When strontium ruthenium silicide (SrRuSi3) [I4mm] (keeping the SrRuGe3 lattice) is calculated with r2SCAN, the c-axis resistivity scaling figure of merit (ρ_0λ) is 18.05 10⁻¹⁶ Ω m².
We ran r2SCAN on strontium copper indium silicide (Sr2Cu2InSi) [P4mm] and found that its c-axis resistivity scaling figure of merit (ρ_0λ) is 86.29 10⁻¹⁶ Ω m².
We ran r2SCAN on BaPtGa intermetallic [P4/nmm] and found that its c-axis resistivity scaling figure of merit (ρ_0λ) is 28.81 10⁻¹⁶ Ω m².
We ran r2SCAN on Ag2GaAl2 intermetallic [P-3m1] and found that its c-axis resistivity scaling figure of merit (ρ_0λ) is 12.91 10⁻¹⁶ Ω m².
When InAl2 [R-3m] is calculated with r2SCAN, the c-axis resistivity scaling figure of merit (ρ_0λ) is 7.995 10⁻¹⁶ Ω m².
When calcium copper silicide (Ca2Cu3Si) [R-3m] (keeping the Ca2Ir3Si lattice) is calculated with PBEsol, the c-axis resistivity scaling figure of merit (ρ_0λ) is 11.40 10⁻¹⁶ Ω m².
When TaRu5 intermetallic [P-62m] is calculated with r2SCAN, the c-axis resistivity scaling figure of merit (ρ_0λ) is 6.914 10⁻¹⁶ Ω m².
We ran PBEsol on BaZnSnSi2 [I-4m2] and found that its c-axis resistivity scaling figure of merit (ρ_0λ) is 71.87 10⁻¹⁶ Ω m².
When vanadium silver silicide (VAgSi2) [P4/mmm] is calculated with r2SCAN+D3(BJ)-ATM, the c-axis resistivity scaling figure of merit (ρ_0λ) is 33.56 10⁻¹⁶ Ω m².
When BaAlIn3 intermetallic [I4mm] is calculated with PBEsol, the c-axis resistivity scaling figure of merit (ρ_0λ) is 54.07 10⁻¹⁶ Ω m², the Voigt-Reuss-Hill Poisson ratio ν_VRH is 0.276, the speed of sound (longitudinal, polycrystalline) is 3.521 km/s, the shear sound speed (polycrystalline) is 1.957 km/s and the Debye temperature Θ_D from the average sound velocity is 215.3 K.
We ran r2SCAN+rVV10 on cubic CTi (uniaxial strain ∥ [001]: +1.5%, transverse dimensions constant) and found that its c-axis resistivity scaling figure of merit (ρ_0λ) is 23.35 10⁻¹⁶ Ω m², its E_strained − E_unstrained is 3.587 meV/atom and its uniaxial stress (+ tensile, − compressive) is 7.452 GPa.
We ran PBEsol on PtPd5 [P-6m2] (on the lattice of PtAg5) and found that its c-axis resistivity scaling figure of merit (ρ_0λ) is 7.327 10⁻¹⁶ Ω m².
We ran r2SCAN on Nb3Mo2Ru intermetallic [P4/mmm] and found that its c-axis resistivity scaling figure of merit (ρ_0λ) is 10.97 10⁻¹⁶ Ω m².
When lanthanum cobalt nickel boride (LaCoNiB2) [I-4m2] is calculated with r2SCAN, the c-axis resistivity scaling figure of merit (ρ_0λ) is 10.57 10⁻¹⁶ Ω m².
When Rh5Pd intermetallic [P4/mmm] is calculated with r2SCAN, the c-axis resistivity scaling figure of merit (ρ_0λ) is 5.022 10⁻¹⁶ Ω m².
When Co2AlGe2 [P-3m1] (on the lattice of Co2AlSi2) is calculated with PBEsol, the c-axis resistivity scaling figure of merit (ρ_0λ) is 22.38 10⁻¹⁶ Ω m².
We ran r2SCAN on SrAuSn intermetallic [P6_3/mmc] and found that its c-axis resistivity scaling figure of merit (ρ_0λ) is 10.46 10⁻¹⁶ Ω m².
When Zr4CuGa intermetallic [I422] is calculated with r2SCAN, the c-axis resistivity scaling figure of merit (ρ_0λ) is 21.30 10⁻¹⁶ Ω m².
We ran r2SCAN on ruthenium palladium nickel silicide (RuPdNi2Si2) [P4mm] and found that its c-axis resistivity scaling figure of merit (ρ_0λ) is 21.35 10⁻¹⁶ Ω m².
We ran vdW-DF2 on PtNiCu2 intermetallic [I4/mmm] and found that its c-axis resistivity scaling figure of merit (ρ_0λ) is 12.39 10⁻¹⁶ Ω m² and its ΔE (vs. P4/mmm phase) is 3.28 meV/atom.
We ran PBEsol on B2CLuNi2 [I4/mmm] (uniaxial strain ∥ [001]: +1.5%, transverse dimensions constant) and found that its c-axis resistivity scaling figure of merit (ρ_0λ) is 9.446 10⁻¹⁶ Ω m², its E_strained − E_unstrained is 2.406 meV/atom and its uniaxial stress (+ tensile, − compressive) is 5.029 GPa.
We ran r2SCAN on iridium nickel silicide (Ir3NiSi2) [P-4m2] and found that its c-axis resistivity scaling figure of merit (ρ_0λ) is 8.704 10⁻¹⁶ Ω m².
We ran PBEsol on MgAg5 intermetallic [P-62m] and found that its c-axis resistivity scaling figure of merit (ρ_0λ) is 9.130 10⁻¹⁶ Ω m².
When Ba2Sr2Ag intermetallic [P4/mmm] is calculated with r2SCAN, the c-axis resistivity scaling figure of merit (ρ_0λ) is 28.86 10⁻¹⁶ Ω m².
We ran PBEsol on LaZn2Al2 intermetallic [I4/mmm] and found that its c-axis resistivity scaling figure of merit (ρ_0λ) is 22.61 10⁻¹⁶ Ω m².
When lanthanum copper nickel phosphide (LaCuNiP2) [I-4m2] is calculated with r2SCAN, the c-axis resistivity scaling figure of merit (ρ_0λ) is 14.83 10⁻¹⁶ Ω m².
When BaCu2Ga2 intermetallic [I4/mmm] is calculated with PBEsol, the c-axis resistivity scaling figure of merit (ρ_0λ) is 17.14 10⁻¹⁶ Ω m².
When lanthanum osmium aluminum boride (LaOs2Al2B) [P4/mmm] is calculated with r2SCAN, the c-axis resistivity scaling figure of merit (ρ_0λ) is 26.73 10⁻¹⁶ Ω m².
When Au5In intermetallic [R32] is calculated with PBEsol, the c-axis resistivity scaling figure of merit (ρ_0λ) is 9.922 10⁻¹⁶ Ω m².
We ran r2SCAN on Ti3W2Al intermetallic [P4/mmm] and found that its c-axis resistivity scaling figure of merit (ρ_0λ) is 41.93 10⁻¹⁶ Ω m².
When copper silicide (Cu2Si) [P4/nmm] is calculated with r2SCAN, the c-axis resistivity scaling figure of merit (ρ_0λ) is 8.986 10⁻¹⁶ Ω m².
When ScVB4 [P6/mmm] is calculated with r2SCAN, the c-axis resistivity scaling figure of merit (ρ_0λ) is 32.94 10⁻¹⁶ Ω m².